Within PBEsol, KLiS (space group No. 129) (same cell size and shape as RbLiS) is found to have a mean distance to the nearest neighbour of 2.785 Å and a mean distance from the K site to its 14 nearest neighbours of 3.491 Å. Ba2CdF6 (space group P-3m1) (on the lattice of Ba2MgF6) was studied in r²SCAN, where its mean distance to the nearest neighbour equals 2.257 Å and its mean distance from the Cd site to its 6 nearest neighbours equals 2.150 Å.